Relaxed structures from a DFT study of interstitial O near the interface of Hf0.5Zr0.5O2/SiO2 on Si(001)

They can include metastable forms and reference structures, such as a clean host or a free molecule. Learned potentials proposed many of the starting structures, and made any amorphous part.

A periodic cell (H4Hf17O131Si122Zr16, charge -2), relaxed in r2SCAN:
290
Lattice="10.8885 0 0 0 10.8885 0 1.0861 -0.355 38.0228" pbc="T T T"
O 2.836 2.757 0.195
O 8.294 8.148 0.226
Si 9.461 9.281 0.246
Si 4.03 3.869 0.294
Si 1.581 1.747 0.438
Si 2 7.062 0.368
Si 4.089 9.418 0.45
Si 7.193 6.986 0.496
Si 7.504 1.814 0.572
Si 9.171 3.603 0.624
Si 0.231 8.161 1.548
Si 8.483 0.04 1.722
Si 2.812 0.078 1.654
Si 5.667 2.798 1.671
Si 3.021 5.487 1.732
Si 8.293 5.409 1.823
Si 5.622 8.212 1.76
Si 0.086 2.785 1.877
Si 4.256 1.411 3.011
Si 9.766 6.827 3.023
Si 1.503 9.553 3.026
Si 1.544 4.19 3.093
Si 7.019 9.603 3.064
Si 9.758 1.325 3.224
Si 6.905 4.131 3.187
Si 4.319 6.835 3.154
Si 5.612 0.057 4.418
Si 2.907 2.775 4.412
Si 2.887 8.221 4.424
Si 8.382 8.201 4.402
Si 0.231 -0.022 4.528
Si 8.323 2.739 4.484
Si 0.194 5.523 4.473
Si 5.619 5.5 4.566
Si 1.577 1.411 5.829
Si 6.947 1.4 5.834
Si 4.22 4.123 5.846
Si 9.707 4.134 5.821
Si 1.538 6.884 5.83
Si 7.028 6.876 5.844
Si 9.703 9.537 5.841
Si 4.257 9.582 5.806
Si 8.33 0.037 7.17
Si 2.92 0.061 7.211
Si 5.597 2.773 7.197
Si 11.073 2.769 7.185
Si 2.876 5.51 7.189
Si 8.361 5.496 7.216
Si 5.632 8.232 7.188
Si 11.06 8.202 7.219
Si 9.679 1.41 8.538
Si 4.26 6.852 8.547
Si 4.262 1.434 8.595
Si 6.966 4.128 8.559
Si 1.521 4.162 8.56
Si 9.702 6.861 8.607
Si 1.529 9.584 8.56
Si 6.989 9.594 8.569
Si 11.014 0.038 9.906
Si 5.66 0.089 9.932
Si 2.893 2.831 9.933
Si 8.312 2.757 9.928
Si 5.614 5.492 9.927
Si 2.91 8.226 9.909
Si 11.043 5.483 9.959
Si 8.328 8.236 9.964
Si 1.469 1.453 11.197
Si 4.307 9.6 11.24
Si 9.631 4.131 11.301
Si 4.285 4.154 11.35
Si 1.532 6.874 11.273
Si 6.953 6.856 11.306
Si 6.992 1.417 11.377
Si 9.656 9.62 11.364
Si 2.917 0.14 12.457
Si 10.953 2.71 12.615
Si 11.058 8.231 12.644
Si 8.284 5.497 12.695
Si 2.91 5.563 12.655
Si 5.64 8.258 12.67
Si 8.291 0.055 12.836
Si 5.652 2.79 12.762
Si 1.492 4.106 13.81
Si 1.596 9.688 13.799
Si 4.237 1.349 13.987
Si 9.695 6.874 14.014
Si 4.192 7.009 14.045
Si 9.636 1.445 14.21
Si 6.955 4.178 14.197
Si 6.951 9.528 14.236
Si 2.604 2.562 15.14
Si 10.945 5.295 15.187
Si 0.494 0.251 15.252
Si 3.209 8.822 15.254
Si 5.032 10.441 15.31
Si 5.742 5.872 15.353
Si 8.629 3.151 15.593
Si 8.197 7.89 15.556
O 1.537 1.438 15.665
O 9.855 4.212 15.774
O 6.99 6.826 15.811
H 0.892 5.986 16.19
O 3.078 3.352 16.46
O 11.168 10.272 16.617
H 5.301 -0.006 16.707
O 4.893 5.602 16.699
O 2.421 8.63 16.696
O 8.876 8.122 17.027
O 8.151 2.754 17.087
O 5.71 3.342 17.639
Si 1.263 9.385 17.587
Si 2.553 3.455 17.999
O 1.082 4.101 17.997
O 10.047 5.93 17.963
Si 5.044 4.768 18.085
Si 7.074 2.779 18.341
Si 9.78 7.501 18.259
O 11.193 8.298 18.282
O 2.68 1.985 18.629
O 2.038 10.31 18.647
O 3.576 4.481 18.704
O 6.952 1.251 18.849
Si 10.823 4.812 18.908
O 5.883 5.619 19.149
Si 2.107 0.784 19.543
O 7.274 3.693 19.62
O 9.88 3.707 19.582
O 9.016 7.628 19.695
O 0.602 1.219 19.912
O 6.742 9.872 20.017
O 9.06 0.448 20.231
Si 7.42 0.462 20.191
O 11.294 5.576 20.253
Si 6.595 4.955 20.546
O 3.008 0.56 20.851
Si 10.325 1.089 20.999
O 6.368 6.568 21.308
Si 9.352 7.943 21.267
Hf 6.08 8.594 21.344
O 5.415 4.111 21.387
O 10.495 8.995 21.392
Zr 10.025 4.532 21.483
O 7.991 4.912 21.512
O 7.041 1.119 21.613
O 3.339 5.703 21.682
O 10.112 2.455 21.911
O 4.159 8.204 21.919
O 2.992 3.102 22.141
O 7.974 8.431 22.07
Si 4.043 4.326 22.168
O 9.669 6.638 22.244
O 1.588 7.648 22.174
O 10.869 0.255 22.305
Si 3.049 7.118 22.378
O 5.447 10.195 22.58
Hf 3.241 1.009 22.762
O 11.421 4.717 23.071
Zr 7.654 6.372 23.093
Zr 0.72 9.232 23.068
O 2.601 9.961 23.255
Hf 6.624 0.761 23.521
O 4.979 1.901 23.586
O 1.65 1.777 23.651
O 3.951 4.533 23.847
Hf 10.469 1.562 23.888
O 6.513 4.882 23.886
O 5.914 7.492 23.907
O 8.44 1.846 23.989
O 8.961 4.723 24.003
Hf 1.941 3.788 24.124
O 3.366 7.135 24.059
Zr 4.489 9.107 24.08
Zr 10.473 6.002 24.586
O 8.698 7.308 24.719
O 11.502 7.853 24.661
O 10.724 10.645 24.75
O 6.274 10.06 24.902
Zr 7.613 3.538 25.014
Hf 5.11 5.893 24.984
O 3.752 0.3 25.074
O 11.078 3.027 25.249
O 1.432 5.451 25.388
O 6.632 1.596 25.562
Zr 4.604 2.185 25.73
O 2.756 2.979 25.903
O 5.653 3.982 26.015
Hf 2.164 7.273 25.984
O 3.742 8.707 26.023
O 6.7 6.284 26.367
O 3.795 5.989 26.519
O 8.691 9.684 26.488
O 9.877 5.996 26.561
Hf 8.373 7.502 26.682
Zr 6.912 10.605 26.744
Hf 10.589 10.403 26.759
O 1.516 0.753 26.924
O 1.322 9.094 26.889
Zr 3.092 10.433 26.892
O 8.045 3.703 26.955
O 9.975 1.43 27.081
Hf 0.976 2.691 27.12
O 4.741 0.875 27.388
O 6.535 8.811 27.61
Zr 6.535 4.886 27.902
O 1.873 6.801 28.046
O 10.018 7.907 28.033
O 7.326 1.09 28.231
O 10.446 3.886 28.218
Hf 8.925 2.475 28.416
O 2.28 3.722 28.352
O 4.929 3.644 28.535
Zr 3.389 5.445 28.496
O 8.105 6.106 28.544
Hf 10.038 5.854 28.696
O 5.234 6.394 28.899
O 2.84 9.634 28.908
O 10.654 10.31 28.902
Zr 0.862 8.491 28.994
Zr 5.638 1.831 29.235
Hf 5.804 8.318 29.415
O 0.938 1.843 29.451
O 7.326 3.416 29.459
O 5.427 10.452 29.736
O 3.75 1.464 29.96
Hf 2.39 2.94 30.24
O 11.079 6.924 30.172
O 9.274 1.827 30.333
O 2.899 5.089 30.421
O 7.405 8.182 30.435
Zr 10.91 0.458 30.629
Hf 3.608 10.322 30.562
O 9.579 4.605 30.81
O 0.98 9.338 30.945
O 4.451 8.446 30.973
O 5.879 2.463 31.332
Zr 7.955 3.216 31.44
O 2.006 0.828 31.696
O 1.094 3.648 31.73
Si 10.616 4.468 32.021
Si 7.74 8.4 31.994
O 3.547 3.361 32.126
O 7.118 4.924 32.162
Hf 11.192 7.838 32.16
O 2.425 7.203 32.33
O 9.203 7.849 32.275
O 9.922 0.077 32.387
O 7.495 9.947 32.389
Zr 2.546 5.162 32.509
Si 4.867 2.584 32.595
O 7.852 1.703 32.742
O 11.256 5.794 32.68
O 6.548 7.588 32.844
O 3.272 9.826 32.799
Si 8.445 0.234 33.007
O 4.297 1.128 33.049
O 4.772 5.938 33.035
Hf 4.099 7.943 32.997
Si 2.795 0.46 33.079
O 9.826 3.579 33.172
Si 6.418 5.936 33.167
O 5.455 3.326 33.939
O 11.229 8.683 33.99
O 1.965 0.765 34.41
O 2.459 5.205 34.502
O 8.277 0.055 34.643
O 7.218 5.828 34.598
Si 10.021 3.434 34.812
O 3.454 7.625 34.893
O 11.538 2.875 35.195
O 9.29 7.456 35.343
O 8.83 2.504 35.362
O 9.664 4.901 35.395
Si 10.79 8.13 35.421
Si 1.983 1.94 35.53
O 3.509 2.537 35.458
Si 5.132 2.804 35.456
Si 2.48 6.469 35.504
Si 7.837 1.246 35.637
O 6.226 1.587 35.624
Si 8.513 6.052 35.555
O 11.863 6.993 35.842
O 5.448 3.806 36.719
O 10.815 9.222 36.676
O 1.879 1.261 37.011
O 2.909 5.911 36.988
O 7.885 6.004 37.066
O 8.165 0.797 37.156
H 10.758 3.683 37.329
H 5.824 9.648 37.27
O 4.089 7.935 37.995

A periodic cell (H4Hf17O131Si122Zr16, charge -2), relaxed in r2SCAN:
290
Lattice="10.8885 0 0 0 10.8885 0 1.0861 -0.355 38.0228" pbc="T T T"
O 2.855 2.743 0.187
O 8.312 8.131 0.236
Si 4.033 3.871 0.283
Si 9.463 9.28 0.256
Si 1.59 1.742 0.422
Si 2.006 7.056 0.366
Si 4.108 9.404 0.427
Si 7.199 6.978 0.497
Si 7.508 1.808 0.565
Si 9.184 3.589 0.609
Si 0.243 8.156 1.538
Si 2.828 0.066 1.623
Si 8.488 0.033 1.714
Si 5.676 2.797 1.655
Si 3.028 5.476 1.722
Si 5.634 8.204 1.75
Si 8.309 5.394 1.803
Si 0.099 2.773 1.862
Si 4.274 1.392 2.981
Si 9.787 6.806 2.999
Si 1.528 9.538 2.999
Si 7.037 9.586 3.048
Si 1.561 4.17 3.074
Si 4.339 6.815 3.133
Si 9.78 1.305 3.201
Si 6.926 4.115 3.164
Si 5.629 0.037 4.388
Si 2.927 2.75 4.381
Si 8.345 2.716 4.447
Si 0.213 5.499 4.444
Si 2.909 8.199 4.391
Si 8.404 8.176 4.372
Si 5.642 5.477 4.539
Si 0.255 10.844 4.496
Si 1.603 1.38 5.793
Si 6.978 1.372 5.79
Si 4.248 4.091 5.81
Si 9.73 4.1 5.78
Si 7.055 6.845 5.809
Si 1.565 6.854 5.789
Si 9.733 9.506 5.802
Si 4.282 9.551 5.768
Si 8.358 0.005 7.121
Si 0.208 2.734 7.138
Si 5.631 2.737 7.147
Si 2.905 5.481 7.144
Si 5.657 8.198 7.144
Si 2.946 0.025 7.166
Si 8.388 5.456 7.17
Si 11.091 8.166 7.172
Si 4.309 1.384 8.533
Si 9.711 1.367 8.488
Si 1.555 4.121 8.498
Si 6.993 4.089 8.508
Si 4.289 6.818 8.505
Si 9.74 6.812 8.545
Si 1.565 9.536 8.511
Si 7.022 9.555 8.511
Si 11.051 -0.015 9.845
Si 2.946 2.789 9.844
Si 5.686 0.028 9.881
Si 8.336 2.709 9.865
Si 11.09 5.444 9.895
Si 5.642 5.451 9.875
Si 2.945 8.189 9.874
Si 8.362 8.184 9.882
Si 1.556 1.389 11.091
Si 9.674 4.085 11.209
Si 1.576 6.823 11.228
Si 6.986 6.825 11.23
Si 4.348 9.545 11.223
Si 7.015 1.359 11.305
Si 4.306 4.105 11.283
Si 9.695 9.54 11.28
Si 2.964 0.103 12.428
Si 11.046 2.654 12.452
Si 2.954 5.513 12.615
Si 8.333 5.471 12.583
Si 5.678 8.18 12.65
Si 11.098 8.174 12.59
Si 8.317 -0.043 12.716
Si 5.66 2.729 12.676
Si 1.511 4.048 13.722
Si 1.663 9.607 13.748
Si 9.773 1.317 13.95
Si 4.264 1.327 13.981
Si 6.998 4.134 14.024
Si 9.726 6.814 13.95
Si 4.254 6.904 14.057
Si 6.994 9.474 14.185
Si 2.588 2.539 15.108
Si 10.928 5.184 15.107
Si 0.547 0.162 15.186
Si 8.699 2.976 15.183
Si 3.269 8.75 15.215
Si 5.079 10.392 15.267
Si 5.829 5.745 15.353
Si 8.237 7.826 15.495
O 1.546 1.382 15.602
O 9.822 4.082 15.656
O 7.039 6.757 15.775
H 0.82 5.794 16.203
O 2.923 3.399 16.433
O 8.085 2.219 16.474
O 2.463 8.567 16.649
O 11.213 10.207 16.568
H 5.355 -0.081 16.67
O 5.085 5.372 16.742
O 8.934 8.053 16.953
Si 1.298 9.307 17.544
O 6.414 3.527 17.942
Si 7.805 2.694 18.012
Si 2.506 3.382 18.013
O 10.02 5.876 18.053
O 1.003 3.978 18.209
Si 5.262 4.635 18.181
Si 9.785 7.466 18.238
O 11.232 8.203 18.224
O 2.61 1.86 18.504
O 9.168 3.444 18.467
O 2.063 10.198 18.64
O 3.769 4.189 18.657
O 7.441 1.392 18.843
Si 10.416 4.464 18.8
O 5.859 5.594 19.324
Si 2.052 0.708 19.491
O 8.986 7.748 19.619
O 11.384 1.079 19.76
O 6.577 10.052 19.916
Si 7.463 0.51 20.199
O 9.048 0.147 20.392
O 10.526 4.655 20.367
O 2.914 0.623 20.831
Si 6.296 5.216 20.862
Si 10.343 0.903 20.973
O 7.719 4.51 21.047
Si 9.19 7.958 21.234
Hf 5.966 8.802 21.305
O 6.973 1.307 21.492
O 5.205 4.159 21.461
O 6.302 6.683 21.549
O 10.39 8.896 21.567
O 10.004 2.3 21.745
O 3.247 5.798 21.71
O 4.107 8.274 21.884
Zr 9.471 4.303 22.035
O 7.845 8.572 21.998
O 9.256 6.556 22.073
O 2.756 3.206 22.172
O 11.059 0.235 22.267
Si 3.832 4.39 22.251
O 1.521 7.668 22.25
Si 3.009 7.218 22.43
O 5.583 10.216 22.628
Hf 3.031 1.101 22.775
O 11.161 4.775 23.21
Zr 0.682 9.274 23.158
O 2.603 9.995 23.223
Hf 6.841 0.855 23.449
Zr 7.569 6.803 23.418
O 4.779 1.888 23.561
O 1.446 1.832 23.67
O 8.455 2.729 23.651
O 8.62 0.183 23.758
Hf 10.201 1.446 23.84
O 6.398 5.124 23.809
O 3.79 4.597 23.904
O 8.78 5.165 24.055
O 3.35 7.226 24.094
Hf 1.738 3.795 24.182
O 5.848 7.704 24.155
Zr 4.422 9.297 24.169
O 10.955 -0.226 24.839
Zr 10.459 6.126 24.764
O 8.764 7.634 24.85
O 11.512 7.901 24.766
Hf 4.989 5.975 25.008
O 6.048 10.293 25.029
O 3.546 0.345 25.128
Zr 7.489 3.82 25.056
O 10.939 3.033 25.294
O 6.729 1.81 25.399
O 1.384 5.496 25.495
Zr 4.563 2.23 25.585
O 2.691 2.992 25.885
O 5.531 4.075 25.99
Hf 2.154 7.358 26.091
O 3.705 8.791 26.101
O 6.748 6.292 26.329
O 3.763 6.085 26.588
O 8.713 9.79 26.564
Zr 6.947 -0.147 26.714
O 9.782 6.053 26.651
Hf 8.33 7.661 26.829
Hf 10.616 10.488 26.789
O 7.968 3.795 27.022
O 1.308 9.148 26.992
Zr 3.088 10.541 26.974
O 1.501 0.833 27.099
O 9.929 1.489 27.129
Hf 0.913 2.756 27.124
O 4.779 0.989 27.326
O 6.591 8.895 27.616
Zr 6.502 4.987 27.952
O 1.831 6.849 28.115
O 9.966 7.952 28.126
O 7.28 1.2 28.229
O 10.403 3.961 28.259
Hf 8.883 2.561 28.441
O 2.239 3.77 28.375
Zr 3.355 5.486 28.549
O 4.889 3.766 28.577
O 8.033 6.207 28.634
Hf 9.97 5.905 28.789
O 5.191 6.502 28.911
O 2.807 9.668 28.994
O 10.624 10.354 28.959
Zr 0.832 8.55 29.063
Zr 5.589 1.928 29.201
Hf 5.79 8.411 29.416
O 0.847 1.926 29.53
O 7.276 3.495 29.494
O 5.398 10.518 29.705
O 3.703 1.517 29.925
O 11.047 6.96 30.234
Hf 2.338 2.979 30.257
O 9.194 1.877 30.366
O 2.863 5.132 30.459
O 7.375 8.247 30.458
Hf 3.61 10.387 30.6
Zr 10.858 0.505 30.666
O 9.543 4.661 30.84
O 4.471 8.523 31.015
O 0.912 9.382 31.01
O 5.836 2.495 31.331
Zr 7.906 3.242 31.463
O 1.989 0.864 31.707
O 1.059 3.699 31.767
Si 7.697 8.448 32.02
O 3.505 3.387 32.147
Si 10.576 4.511 32.054
O 7.083 4.966 32.176
Hf 11.148 7.871 32.199
O 2.395 7.236 32.345
O 9.158 7.901 32.317
O 9.868 0.137 32.424
O 7.438 9.994 32.409
Zr 2.508 5.194 32.534
Si 4.832 2.612 32.597
O 11.211 5.829 32.735
O 7.781 1.746 32.792
O 3.232 9.853 32.83
O 6.511 7.626 32.868
Si 8.387 0.277 33.03
O 4.271 1.148 33.048
Hf 4.07 7.976 33.009
Si 2.763 0.488 33.092
O 4.74 5.969 33.057
O 9.783 3.601 33.189
Si 6.385 5.974 33.181
O 5.428 3.347 33.943
O 11.211 8.72 34.026
O 1.932 0.796 34.419
O 2.429 5.224 34.526
O 7.193 5.86 34.611
O 8.234 0.07 34.664
Si 9.988 3.452 34.825
O 3.43 7.65 34.917
O 11.509 2.899 35.207
O 8.805 2.521 35.393
O 9.639 4.919 35.413
O 9.272 7.477 35.369
Si 10.773 8.15 35.444
Si 1.957 1.971 35.533
O 3.482 2.568 35.466
Si 5.107 2.829 35.455
Si 2.46 6.491 35.519
Si 7.804 1.265 35.65
O 6.195 1.61 35.646
Si 8.491 6.073 35.561
O 11.844 7.014 35.875
O 5.431 3.836 36.715
O 10.801 9.247 36.695
O 1.867 1.278 37.011
O 2.894 5.908 36.995
O 7.863 6.013 37.073
O 8.138 0.794 37.164
H 5.847 9.623 37.245
H 10.776 3.674 37.319
O 4.108 7.917 37.991

A periodic cell (H4Hf17O131Si122Zr16), relaxed in r2SCAN:
290
Lattice="10.8885 0 0 0 10.8885 0 1.0861 -0.355 38.0228" pbc="T T T"
O 2.866 2.722 0.136
O 8.335 8.103 0.198
Si 4.04 3.854 0.286
Si 9.47 9.267 0.265
Si 1.601 1.728 0.411
Si 2.018 7.048 0.378
Si 4.123 9.382 0.416
Si 7.215 6.965 0.5
Si 7.521 1.795 0.566
Si 9.197 3.571 0.6
Si 0.257 8.147 1.54
Si 2.842 0.046 1.607
Si 5.687 2.779 1.65
Si 8.495 0.016 1.714
Si 3.04 5.459 1.721
Si 5.65 8.19 1.746
Si 8.326 5.377 1.795
Si 0.116 2.758 1.852
Si 4.289 1.369 2.971
Si 9.805 6.786 2.994
Si 1.55 9.524 2.997
Si 7.053 9.565 3.049
Si 1.578 4.148 3.071
Si 4.361 6.795 3.129
Si 9.801 1.286 3.193
Si 6.946 4.095 3.158
Si 5.647 0.019 4.383
Si 2.949 2.727 4.374
Si 8.368 2.696 4.441
Si 0.233 5.481 4.44
Si 2.932 8.18 4.386
Si 8.425 8.156 4.368
Si 5.666 5.457 4.534
Si 0.277 10.827 4.492
Si 1.63 1.359 5.788
Si 7.002 1.35 5.783
Si 4.274 4.066 5.801
Si 9.755 4.08 5.775
Si 1.59 6.833 5.784
Si 7.082 6.823 5.804
Si 4.307 9.531 5.764
Si 9.759 9.484 5.796
Si 8.385 -0.019 7.113
Si 0.237 2.715 7.131
Si 5.66 2.716 7.142
Si 2.933 5.455 7.133
Si 5.686 8.177 7.137
Si 2.975 0.004 7.162
Si 8.416 5.436 7.166
Si 0.229 8.146 7.167
Si 9.744 1.343 8.474
Si 4.34 1.363 8.529
Si 1.587 4.098 8.494
Si 7.027 4.065 8.503
Si 4.321 6.789 8.488
Si 9.77 6.791 8.543
Si 1.598 9.512 8.505
Si 7.054 9.529 8.507
Si 11.083 -0.036 9.834
Si 2.979 2.766 9.842
Si 5.721 0.005 9.873
Si 8.38 2.685 9.854
Si 5.674 5.43 9.864
Si 11.125 5.424 9.89
Si 2.98 8.155 9.857
Si 8.395 8.161 9.885
Si 1.588 1.361 11.084
Si 9.718 4.057 11.204
Si 1.615 6.799 11.224
Si 7.017 6.795 11.228
Si 4.386 9.506 11.199
Si 7.063 1.334 11.29
Si 4.343 4.088 11.275
Si 9.738 9.52 11.275
Si 2.99 0.045 12.398
Si 11.097 2.638 12.457
Si 5.709 2.706 12.649
Si 8.366 5.432 12.574
Si 2.994 5.496 12.617
Si 5.718 8.164 12.645
Si 11.143 8.154 12.585
Si 8.366 -0.059 12.713
Si 1.574 4.018 13.741
Si 1.699 9.58 13.769
Si 4.321 1.266 13.902
Si 9.767 6.783 13.923
Si 9.82 1.302 13.953
Si 7.041 4.09 14.028
Si 4.285 6.903 14.057
Si 7.053 9.452 14.18
Si 2.688 2.466 15.052
Si 10.967 5.164 15.085
Si 0.595 0.159 15.194
Si 8.752 2.948 15.204
Si 3.324 8.762 15.242
Si 5.141 10.382 15.244
Si 5.883 5.739 15.303
Si 8.296 7.793 15.48
O 1.614 1.365 15.617
O 9.857 4.08 15.681
O 7.093 6.732 15.771
H 0.836 5.82 16.174
O 3.211 3.229 16.386
O 8.202 2.188 16.544
H 5.399 -0.046 16.639
O 11.249 10.233 16.604
O 5.136 5.377 16.709
O 2.559 8.667 16.723
O 8.988 7.986 16.966
Si 1.334 9.343 17.575
Si 2.717 3.299 17.925
Si 8.007 2.761 18.048
O 6.73 3.759 17.953
O 1.228 3.967 17.996
Si 5.402 4.661 18.12
O 10.144 5.853 18.126
Si 9.863 7.448 18.236
O 11.297 8.195 18.231
O 9.481 3.323 18.48
O 2.716 1.824 18.557
O 3.974 4.068 18.627
Si 10.693 4.417 18.685
O 1.973 10.224 18.774
O 7.458 1.613 19.026
O 5.825 5.671 19.322
Si 2.081 0.749 19.566
O 9.074 7.797 19.639
O 0.587 1.297 19.92
O 6.643 10.167 20.004
O 8.515 5.123 20.203
Si 7.527 0.629 20.295
O 11.067 4.584 20.251
O 9.121 0.321 20.467
Si 6.201 5.297 20.835
O 2.942 0.621 20.924
Si 10.389 1.096 21.076
O 7.612 4.444 21.171
Si 9.195 8.047 21.237
Hf 5.97 8.889 21.327
O 5.191 4.207 21.481
O 6.331 6.731 21.543
O 10.34 9.041 21.617
O 7.067 1.277 21.693
Zr 9.82 4.567 21.742
O 3.211 5.82 21.703
O 10.004 2.478 21.913
O 4.125 8.288 21.921
O 7.833 8.619 22.031
O 9.345 6.666 22.147
O 2.779 3.191 22.222
Si 3.802 4.419 22.25
O 1.518 7.754 22.182
O 11.039 0.36 22.374
Si 2.984 7.249 22.414
O 5.393 10.329 22.614
Hf 3.117 1.095 22.838
O 11.322 4.893 23.168
Zr 11.547 9.291 23.169
O 2.564 10.018 23.332
Zr 7.579 6.703 23.392
Hf 6.555 0.915 23.583
O 4.867 2.003 23.619
O 1.571 1.857 23.823
O 6.441 5.066 23.834
O 3.795 4.65 23.901
Hf 10.403 1.607 23.977
O 8.383 2.019 24.043
O 8.847 4.923 23.969
O 3.314 7.252 24.085
O 5.855 7.664 24.105
Hf 1.811 3.872 24.241
Zr 4.417 9.249 24.175
O 11.459 7.879 24.727
O 10.585 -0.202 24.79
Zr 10.409 6.07 24.786
O 8.713 7.521 24.853
O 6.235 10.198 24.927
Hf 5.014 5.972 25.023
O 3.702 0.378 25.122
Zr 7.506 3.674 25.058
O 10.95 3.14 25.305
O 1.367 5.518 25.534
O 6.554 1.724 25.594
Zr 4.522 2.259 25.812
O 2.678 3.066 25.976
O 5.57 4.08 25.956
Hf 2.129 7.359 26.069
O 3.69 8.805 26.092
O 6.697 6.304 26.353
O 3.752 6.084 26.563
O 8.605 9.785 26.601
O 9.76 6.032 26.673
Zr 6.798 -0.219 26.817
Hf 10.507 10.482 26.841
O 1.436 0.825 26.916
Hf 8.281 7.621 26.856
O 1.242 9.158 26.934
O 7.974 3.778 26.972
Zr 3 10.508 26.977
O 9.913 1.51 27.116
Hf 0.896 2.762 27.213
O 4.699 0.899 27.416
O 6.494 8.817 27.626
Zr 6.472 4.952 27.937
O 1.874 6.91 28.112
O 9.929 7.95 28.128
O 7.271 1.16 28.251
O 10.366 3.956 28.273
O 2.21 3.794 28.403
Hf 8.853 2.54 28.465
O 4.88 3.653 28.454
Zr 3.324 5.501 28.557
O 7.99 6.204 28.616
Hf 9.923 5.89 28.838
O 5.186 6.418 28.919
O 10.583 10.367 28.935
O 2.745 9.734 28.961
Zr 11.682 8.542 29.064
Zr 5.591 1.902 29.272
O 0.885 1.893 29.43
O 7.264 3.496 29.478
Hf 5.755 8.344 29.465
O 5.396 10.482 29.721
O 3.709 1.517 29.963
O 11.053 6.947 30.21
Hf 2.33 2.974 30.285
O 9.228 1.907 30.357
O 2.909 5.104 30.458
O 7.359 8.208 30.464
Hf 3.596 10.377 30.599
Zr 10.86 0.514 30.672
O 9.515 4.704 30.815
O 4.395 8.483 30.973
O 11.76 9.385 30.985
O 5.809 2.543 31.329
Zr 7.89 3.275 31.495
O 1.95 0.883 31.685
O 1.018 3.709 31.717
Si 10.547 4.529 32.036
Si 7.687 8.433 32.029
O 3.46 3.371 32.172
O 7.056 4.986 32.162
Hf 11.14 7.883 32.234
O 2.373 7.233 32.342
O 9.149 7.88 32.3
O 9.854 0.141 32.39
O 7.439 9.987 32.379
Si 4.805 2.615 32.611
Zr 2.488 5.195 32.559
O 7.762 1.732 32.73
O 11.196 5.834 32.721
O 3.193 9.855 32.774
O 6.482 7.633 32.867
Si 8.373 0.272 33.017
O 4.259 1.124 32.987
Hf 4.038 7.974 33.04
Si 2.739 0.494 33.075
O 9.741 3.61 33.145
O 4.715 5.974 33.052
Si 6.361 5.979 33.196
O 5.422 3.34 33.937
O 11.187 8.735 34.023
O 1.918 0.793 34.398
O 2.417 5.229 34.52
O 8.22 0.076 34.637
O 7.177 5.86 34.604
Si 9.97 3.452 34.806
O 3.394 7.65 34.903
O 11.496 2.896 35.146
O 8.778 2.519 35.336
O 9.249 7.482 35.335
O 3.471 2.565 35.415
O 9.628 4.925 35.364
Si 1.945 1.97 35.525
Si 5.098 2.822 35.466
Si 2.431 6.487 35.54
Si 10.744 8.158 35.455
O 6.182 1.595 35.619
Si 8.48 6.074 35.564
Si 7.793 1.259 35.651
O 11.811 7.003 35.836
O 5.432 3.832 36.704
O 10.799 9.247 36.691
O 1.862 1.28 36.99
O 2.873 5.907 36.993
O 8.154 0.795 37.146
O 7.867 6 37.067
H 5.862 9.596 37.229
H 10.768 3.638 37.294
O 4.13 7.889 37.963
